At the rev-vdW-DF2 level, In2Si2S3O3 in P1 ([001] axis strained uniaxially by +1%) shows a calculated smallest direct gap of 1.821 eV.
At the hybrid DFT (HSE06) level, ordered PbSe0.8Te0.2 in C2/m ([001] axis strained uniaxially by +0.75%) shows a longest distance from Te to its first shell of neighbours of 3.222 Å and a mean transverse strain of -0.242 %.
At the BLYP level, K3Ta2NbO9 in P-3m1 shows a mean electron effective mass of 0.40 electron masses.
At the TM level, SrO4 in P2/m shows a density of states within about 0.2 eV of the Fermi level of 1.155 states/eV per atom.